PBEsol+DMFT at 1200 K with U = 7 eV, no U on the anions and a fixed double counting, paramagnetic gives Ni7O8 (space group No. 225) (u: 7.0, double counting: fixed, kelvin: 1200) a paramagnet's largest lasting local moment along one axis by DMFT of 1.5 μB and a largest instantaneous local moment along one axis by DMFT of 1.63 μB.
PBEsol+DMFT at 600 K, paramagnetic gives Ba2MnO6Sb (space group No. 166) (double counting: following, kelvin: 600) a paramagnet's largest lasting local moment along one axis by DMFT of 4.8 μB and a largest instantaneous local moment along one axis by DMFT of 4.80 μB.
PBEsol+DMFT at 600 K, paramagnetic gives CoLi2O4Si (space group No. 121) (double counting: following, kelvin: 600) a paramagnet's largest lasting local moment along one axis by DMFT of 2.9 μB and a largest instantaneous local moment along one axis by DMFT of 2.89 μB.
PBEsol+DMFT at 600 K, paramagnetic predicts that K2MnO4V (space group No. 7) (double counting: following, kelvin: 600) has a paramagnet's largest lasting local moment along one axis by DMFT of 4.8 μB and a largest instantaneous local moment along one axis by DMFT of 4.80 μB.